* Sr2Pd2As (C2/m): r2SCAN+rVV10 permittivity at 633 nm (ε1) 3.8, permittivity at 633 nm (ε2) 10
* Zr3Cu3Zn8 (Immm): r2SCAN permittivity at 633 nm (ε1) -3.3, permittivity at 633 nm (ε2) 16
* Mg4PdPt2Au (R-3m): r2SCAN permittivity at 633 nm (ε1) -11, permittivity at 633 nm (ε2) 11
* CaMg3Ge2 (C2/m): r2SCAN permittivity at 633 nm (ε1) 12, permittivity at 633 nm (ε2) 24
* NiPtGa (Pnma): r2SCAN permittivity at 633 nm (ε1) -4.6, permittivity at 633 nm (ε2) 22
* LaNiIrGe2 (P4/nmm): r2SCAN permittivity at 633 nm (ε1) 4.0, permittivity at 633 nm (ε2) 19
* Nb2Cr3B4 (P21/c): r2SCAN permittivity at 633 nm (ε1) 1.9, permittivity at 633 nm (ε2) 20
* Sc2TiNi9 (P4/mmm): r2SCAN permittivity at 633 nm (ε1) 0.05, permittivity at 633 nm (ε2) 48
* Ba3Mg2Bi2Sb2 (C2/m): r2SCAN+rVV10 permittivity at 633 nm (ε1) 16, permittivity at 633 nm (ε2) 6.6
* TiZn4 (Imma): r2SCAN permittivity at 633 nm (ε1) -0.58, permittivity at 633 nm (ε2) 18
* Fe2CoGe (P4/mmm): r2SCAN permittivity at 633 nm (ε1) -6.1, permittivity at 633 nm (ε2) 16
* TiTa2Ir (Ama2): r2SCAN permittivity at 633 nm (ε1) -0.12, permittivity at 633 nm (ε2) 40
* CaNiGa3 (Cmcm): r2SCAN permittivity at 633 nm (ε1) -5.4, permittivity at 633 nm (ε2) 20
* Zr3RuCu (Cmcm): r2SCAN permittivity at 633 nm (ε1) -2.5, permittivity at 633 nm (ε2) 25
* PdTeSe4 (C2/m): r2SCAN+rVV10 permittivity at 633 nm (ε1) 15, permittivity at 633 nm (ε2) 26
* SrPd5Bi2 (Immm): r2SCAN permittivity at 633 nm (ε1) -5.5, permittivity at 633 nm (ε2) 16
* Hf3Ni2Au3 (P-62m): r2SCAN permittivity at 633 nm (ε1) -0.25, permittivity at 633 nm (ε2) 13
* La2Pt4SnSb3 (P-4m2): r2SCAN permittivity at 633 nm (ε1) 3.6, permittivity at 633 nm (ε2) 18
* La2PdZn4Ge3 (P-4m2): r2SCAN permittivity at 633 nm (ε1) 5.4, permittivity at 633 nm (ε2) 25
* CaMg2Au2Zn2 (R-3m): r2SCAN permittivity at 633 nm (ε1) -14, permittivity at 633 nm (ε2) 7.4
* Sr2Ge2Bi (P4/mbm): r2SCAN+rVV10 permittivity at 633 nm (ε1) -1.2, permittivity at 633 nm (ε2) 21
* La2Au2Sn (P4/mbm): r2SCAN permittivity at 633 nm (ε1) -5.7, permittivity at 633 nm (ε2) 19
* AuCu3-type GdSn3: r2SCAN permittivity at 633 nm (ε1) -16, permittivity at 633 nm (ε2) 24
* La6InAl (P4/mmm): r2SCAN permittivity at 633 nm (ε1) -14, permittivity at 633 nm (ε2) 28